Computed values

| Formula | Case | Functional | Remark | Result |
|---|---|---|---|---|
| reaction AlI3* → AlI2* + I* on Al-terminated θ-CuAl2(001) precovered with 1.1 iPr-amd per nm² | 1.83 nm² cell, iPr-amd: N,N'-diisopropylacetamidinate | r2SCAN+rVV10//rev-vdW-DF2 | the same calculation in rev-vdW-DF2 missed its lab check on clean surfaces' barriers; the surface itself rearranges; the layer rearranges into a higher form than its reference, and a lower one may exist | transition-state energy relative to the adsorbed reactant 0.22 eV; ETS relative to the gas-phase reactant -2.10 eV |
| the reaction Ru(acac)3* → Ru(CH3C(O)CHC(CH2)O)(acac)2* + H* on Ru(10-15) precovered with 5.9 Si per nm² | 1.69 nm² cell, acac: acetylacetonate | RPBE//rev-vdW-DF2 | the reactant is unbound in this method, so this means little | transition-state energy relative to the adsorbed reactant 0.20 eV |
| the reaction H2O2* → 2 OH* on Ir(111) precovered with 7.8 Cl per nm² | 1.03 nm² cell | RPBE//rev-vdW-DF2 | the layer rearranges into a higher form than its reference, and a lower one may exist; the saddle has no imaginary mode on a rigid slab; the search may have missed a lower arrangement of the layer; the saddle is mainly another motion than the bond's breaking; the reactant is unbound in this method, so this means little | transition-state energy relative to the adsorbed reactant 0.25 eV |
| dissociation of adsorbed CH₃CH(CH₃)NCHCH into adsorbed CH₃CH(CH₃)N and C₂H₂ on the Al-terminated Ni₂Al₃(101̄1) surface | - | r2SCAN+rVV10//rev-vdW-DF2 | the same calculation in rev-vdW-DF2 missed its lab check | transition-state energy relative to the adsorbed reactant 1.26 eV |
| cyclo[CCH(O)CH₂CH₂CCHCHCH₂]* → cyclo[CCH(O)CH₂CH₂CCHCHCH]* + H* on Rh(100) | - | RPBE//rev-vdW-DF2 | - | transition-state energy relative to the adsorbed reactant 0.59 eV |
| bond-breaking step that turns adsorbed CH₃CH₂CH₂CH₂ into adsorbed CH₃CH₂CH₂CH plus hydrogen adatom on Co/Si-terminated CoSi₂(110) | - | r2SCAN+rVV10//rev-vdW-DF2 | the same calculation in rev-vdW-DF2 missed its lab check; the barrier may be too low, as DFT didn't follow the whole path | transition-state energy relative to the adsorbed reactant 0.55 eV |
| reaction MoH2Cp2* → MoH2(Cp)* + (Cp)* on Mo(110) precovered with 11.4 NH per nm² | 1.75 nm² cell | r2SCAN+rVV10//rev-vdW-DF2 | the same calculation in rev-vdW-DF2 missed its lab check on clean surfaces' barriers; it may split as it lands | transition-state energy relative to the adsorbed reactant 1.86 eV |
| reaction Al(CH3CH(CH2)CH3)(Me-amd)* → Al(CH3CH(CH2)CH3)* + Me-amd* on Al-terminated NiAl(100) | Me-amd: N,N'-dimethylacetamidinate | RPBE//rev-vdW-DF2 | DFT didn't follow the whole path | transition-state energy relative to the adsorbed reactant 0.74 eV |